Computed values

crystal & space group & functional & result \\
\hline
Sr2MgPd2Al & Ibam & DFT (r2SCAN) & interband ε$_{2}$ at 0.5 eV 64; interband ε$_{2}$ at 0.75 eV 36; interband ε$_{2}$ at 1 eV 31; interband ε$_{2}$ at 1.25 eV 27; interband ε$_{2}$ at 1.5 eV 19; interband ε$_{2}$ at 2 eV 9.6 \\
Al$_{4}$Pt$_{3}$Sr$_{2}$Ge & P-4m2, No. 115 & DFT (r2SCAN) & interband ε$_{2}$ at 0.5 eV 68; interband ε$_{2}$ at 0.75 eV 37; interband ε$_{2}$ at 1 eV 33; interband ε$_{2}$ at 1.25 eV 30; interband ε$_{2}$ at 1.5 eV 24; interband ε$_{2}$ at 2 eV 19 \\
Mg2PdAl & P63/mmc & DFT (r2SCAN) & interband ε$_{2}$ at 3 eV 15; interband ε$_{2}$ at 5 eV 4.2 \\
Ca2CuAu & Amm2 & DFT (r2SCAN) & interband ε$_{2}$ at 0.5 eV 39; interband ε$_{2}$ at 0.75 eV 37; interband ε$_{2}$ at 1 eV 28; interband ε$_{2}$ at 1.25 eV 16; interband ε$_{2}$ at 1.5 eV 12; interband ε$_{2}$ at 2 eV 11 \\
ScRh2Sb2 & Pmmn & DFT (r2SCAN) & interband ε$_{2}$ at 3 eV 12; interband ε$_{2}$ at 5 eV 12 \\
Bi$_{3}$La$_{4}$As & Cmmm, No. 65 & r2SCAN+rVV10 & interband ε$_{2}$ at 3 eV 11; interband ε$_{2}$ at 5 eV 11 \\
GaMn$_{2}$C & R3m, No. 160 & DFT (r2SCAN) & interband ε$_{2}$ at 0.5 eV 40; interband ε$_{2}$ at 0.75 eV 36; interband ε$_{2}$ at 1 eV 31; interband ε$_{2}$ at 1.25 eV 22; interband ε$_{2}$ at 1.5 eV 22; interband ε$_{2}$ at 2 eV 26 \\
SnLa$_{4}$GeTe$_{2}$ & P2/m, No. 10 & r2SCAN+rVV10 & interband ε$_{2}$ at 3 eV 9.0; interband ε$_{2}$ at 5 eV 8.4 \\